AlLa3O6 (space group #36) was studied in r2SCANh, of the electrons alone, at long wavelengths, where its birefringence equals 0.016 and its refractive index equals 1.921.
MnCr2Mo3B4 (space group #6) was studied in r²SCAN, where its shear modulus equals 194 GPa and its Young's modulus equals 468 GPa.
stannous tungstate (space group #198) was studied in r²SCAN, where its formation energy equals -2.00 eV per atom. In experiments on SnWO4 (phase not stated), the formation enthalpy is -1163 kJ/mol (298 K).
The (310) surface of Lu2MgS4 (space group Fd-3m) was studied in r²SCAN, where its surface energy equals 0.84 J/m².